Calculated properties

compound	space group	case	method	remark	mean C–C distance (defect C to 2 neighbours) [Å]
C	Fd-3m	Mg on C's site next to interstitial C, charge -2, C1 but nearly Cs symmetry	PBEsol at r2SCAN's lattice	the defect has a further local mode, which wasn't calculated	1.533